DFT results

## InScN2 (space group P4/mmm), (110) face, d_slab = 6.8 Å
DFT-PBEsol results
mean nearest-neighbor separation: 2.224 angstrom
z_max − z_min of the slab's atomic positions: 4.615 angstrom
shortest nearest-neighbor distance: 2.170 angstrom

## NiIrRuSi6 (space group Imm2), (100) face, d_slab = 5.8 Å
DFT-PBEsol results
mean nearest-neighbor separation: 2.344 angstrom
z_max − z_min of the slab's atomic positions: 3.979 angstrom
shortest nearest-neighbor distance: 2.302 angstrom

## W4Ti (space group C2/m), (100) face, d_slab = 6.4 Å
DFT-PBEsol results
mean nearest-neighbor separation: 2.587 angstrom
z_max − z_min of the slab's atomic positions: 4.794 angstrom
shortest nearest-neighbor distance: 2.543 angstrom

## Mo3WN4 (space group P-6m2), (11-20) face, d_slab = 4.3 Å
DFT-PBEsol results
mean nearest-neighbor separation: 2.055 angstrom
z_max − z_min of the slab's atomic positions: 2.695 angstrom
shortest nearest-neighbor distance: 2.017 angstrom

## In8Te4Se3S, 2D sheet
DFT-PBEsol results
mean nearest-neighbor separation: 2.702 angstrom
vertical distance between the top and bottom atoms: 5.472 angstrom
lattice parameter a: 8.236 angstrom
average distance between Se and its 3 nearest neighbours: 2.677 angstrom
average distance between S and its 3 nearest neighbours: 2.569 angstrom

## YB4 (space group P4/mbm), (100) face, d_slab = 10.6 Å
DFT-PBE results
mean nearest-neighbor separation: 1.875 angstrom
z_max − z_min of the slab's atomic positions: 9.620 angstrom
shortest nearest-neighbor distance: 1.626 angstrom

## Mo2W (space group Fmmm), (001) face, d_slab = 13.3 Å
DFT-PBEsol results
mean nearest-neighbor separation: 2.667 angstrom
z_max − z_min of the slab's atomic positions: 10.93 angstrom
shortest nearest-neighbor distance: 2.644 angstrom

## InAs, (110) film, about 9 Å thick, with N for the outermost As
DFT-PBEsol results
mean nearest-neighbor separation: 2.291 angstrom
vertical distance between the top and bottom atoms: 5.293 angstrom
nearest-neighbour distance from a substitution site to the rest of the slab: 2.122 angstrom

## Sc3Al2N5 (space group Immm), (001) surface, 7.6 Å film
DFT-PBEsol results
mean nearest-neighbor separation: 2.054 angstrom
z_max − z_min of the slab's atomic positions: 5.916 angstrom
shortest nearest-neighbor distance: 1.982 angstrom

## Li4Cl3Br (space group C2/m), (010) face, d_slab = 9.1 Å
DFT-PBEsol results
mean nearest-neighbor separation: 2.439 angstrom
z_max − z_min of the slab's atomic positions: 7.654 angstrom
shortest nearest-neighbor distance: 2.363 angstrom

## Hf5TiC6 (space group C2/m), (100) surface, 9.7 Å film
DFT-PBEsol results
mean nearest-neighbor separation: 2.190 angstrom
z_max − z_min of the slab's atomic positions: 7.997 angstrom
shortest nearest-neighbor distance: 2.127 angstrom

## AlCo2IrTi2 (space group Amm2), (010) face, d_slab = 7.5 Å
DFT-PBEsol results
mean nearest-neighbor separation: 2.424 angstrom
z_max − z_min of the slab's atomic positions: 6.118 angstrom
shortest nearest-neighbor distance: 2.341 angstrom

## TiSeTe (space group P3m1), 2D sheet, 2 monolayers
PBE+D3(BJ) results
mean nearest-neighbor separation: 2.610 angstrom
vertical distance between the top and bottom atoms: 9.577 angstrom
average interlayer spacing: 6.264 angstrom

## SnHfO4 (space group Cmmm), (010) face, d_slab = 10.3 Å
DFT-PBE results
mean nearest-neighbor separation: 2.040 angstrom
z_max − z_min of the slab's atomic positions: 9.600 angstrom
shortest nearest-neighbor distance: 1.998 angstrom

## MnS2 (space group Fd-3m), (001) surface, 4.7 Å film
DFT-PBEsol results
mean nearest-neighbor separation: 2.151 angstrom
z_max − z_min of the slab's atomic positions: 2.831 angstrom
shortest nearest-neighbor distance: 2.124 angstrom

## alpha-Tl, (11-20) face, d_slab = 10.3 Å
DFT-PBEsol results
mean nearest-neighbor separation: 3.288 angstrom
z_max − z_min of the slab's atomic positions: 8.087 angstrom
shortest nearest-neighbor distance: 3.279 angstrom

## Ta2NbGe6 (space group C222), (001) surface, 20.4 Å film
DFT-PBE results
mean nearest-neighbor separation: 2.640 angstrom
z_max − z_min of the slab's atomic positions: 18.63 angstrom
shortest nearest-neighbor distance: 2.566 angstrom

## VSSe (space group P63mc), sheet, 2 layers
PBE+D3(BJ) results
mean nearest-neighbor separation: 2.393 angstrom
vertical distance between the top and bottom atoms: 9.122 angstrom
average interlayer spacing: 6.028 angstrom

## ZrHfO4 (space group Cmmm), (100) face, d_slab = 6.9 Å
DFT-PBE results
mean nearest-neighbor separation: 2.004 angstrom
z_max − z_min of the slab's atomic positions: 6.366 angstrom
shortest nearest-neighbor distance: 1.933 angstrom

## C40 VSi2 (space group P6422), (0001) surface, 10.5 Å film
DFT-PBEsol results
mean nearest-neighbor separation: 2.475 angstrom
z_max − z_min of the slab's atomic positions: 8.560 angstrom
shortest nearest-neighbor distance: 2.432 angstrom

## rock-salt AlAs, (001) face, d_slab = 10.6 Å
DFT-PBE results
mean nearest-neighbor separation: 2.564 angstrom
z_max − z_min of the slab's atomic positions: 8.275 angstrom
shortest nearest-neighbor distance: 2.540 angstrom

## CrFeSi2 (space group P21), (001) face, d_slab = 13.5 Å
DFT-PBEsol results
mean nearest-neighbor separation: 2.280 angstrom
z_max − z_min of the slab's atomic positions: 12.65 angstrom
shortest nearest-neighbor distance: 2.200 angstrom

## AuIn2Sb3 (space group Imm2), (010) face, d_slab = 14.0 Å
DFT-PBEsol results
mean nearest-neighbor separation: 2.717 angstrom
z_max − z_min of the slab's atomic positions: 12.17 angstrom
shortest nearest-neighbor distance: 2.629 angstrom

## NiPdPtCo (space group P4mm), (110) face, d_slab = 5.6 Å
DFT-PBEsol results
mean nearest-neighbor separation: 2.549 angstrom
z_max − z_min of the slab's atomic positions: 3.803 angstrom
shortest nearest-neighbor distance: 2.501 angstrom

## orthorhombic LuLaO3, (001) face, d_slab = 5.8 Å
DFT-PBE results
mean nearest-neighbor separation: 2.175 angstrom
z_max − z_min of the slab's atomic positions: 4.524 angstrom
shortest nearest-neighbor distance: 2.093 angstrom

## MoHfN2 (space group P-6m2), (11-20) face, d_slab = 7.4 Å
DFT-PBEsol results
mean nearest-neighbor separation: 2.091 angstrom
z_max − z_min of the slab's atomic positions: 6.017 angstrom
shortest nearest-neighbor distance: 2.016 angstrom

## stishovite (SiO2) (space group P42/mnm), (100) face, d_slab = 4.2 Å
DFT-PBE results
mean nearest-neighbor separation: 1.704 angstrom
z_max − z_min of the slab's atomic positions: 3.889 angstrom
shortest nearest-neighbor distance: 1.698 angstrom

## HgCdAsI (space group R3m), (11-20) face, d_slab = 8.9 Å
DFT (LDA) results
mean nearest-neighbor separation: 2.605 angstrom
z_max − z_min of the slab's atomic positions: 7.504 angstrom
shortest nearest-neighbor distance: 2.504 angstrom

## ZnCdSeTe (space group R3m), (11-20) face, d_slab = 6.3 Å
DFT (LDA) results
mean nearest-neighbor separation: 2.490 angstrom
z_max − z_min of the slab's atomic positions: 4.927 angstrom
shortest nearest-neighbor distance: 2.385 angstrom

## TaMo (space group Cmmm), (100) surface, 6.4 Å film
DFT-PBEsol results
mean nearest-neighbor separation: 2.632 angstrom
z_max − z_min of the slab's atomic positions: 4.682 angstrom
shortest nearest-neighbor distance: 2.614 angstrom

## AlYO3 (space group R-3c), (11-20) face, d_slab = 7.9 Å
DFT-r2SCAN results
mean nearest-neighbor separation: 1.927 angstrom
z_max − z_min of the slab's atomic positions: 7.144 angstrom
shortest nearest-neighbor distance: 1.815 angstrom

## Mg2SSe (space group R3m), (11-20) face, d_slab = 18.2 Å
DFT (LDA) results
mean nearest-neighbor separation: 2.432 angstrom
z_max − z_min of the slab's atomic positions: 16.81 angstrom
shortest nearest-neighbor distance: 2.341 angstrom